At the B3LYP-D4/C-PCM level, the third transition state in the aqueous cleavage of the Si-C bond of Si(OH)3-C≡CH (a cluster model of a low-k film, as made or after a plasma) by F⁻ (3 further explicit waters, etchant at 1 mol/L, associative path; at this point: 2 H transfers) shows a Si–C_LG distance (LG: leaving group) of 3.786 Å and a magnitude of the imaginary vibrational frequency of 674 1/cm.